First-principles data

Mn2Ni5Ge (manganese nickel germanide) in No. 55 by r2SCAN → largest atomic moment 3.63 μB, magnetisation 1.29 T, size of the spin polarisation at Fermi level 0.00 %, lead of parallel spins over the best other order 40 meV per magnetic atom
Er3Co2Ge4 (erbium cobalt germanide) in No. 12 by r2SCAN (remark: 4f moments left out) → largest atomic moment 1.13 μB, magnetisation 0.00 T, size of the spin polarisation at Fermi level 0.00 %, lead of parallel spins over the best other order -15 meV per magnetic atom